DFT results

r2SCAN+rVV10 run on Na adatom on bare GaN(101̄0) (remark: this method missed its lab check on barriers) finished: hopping barrier in the direction with the second-lowest diffusion barrier = 0.902 eV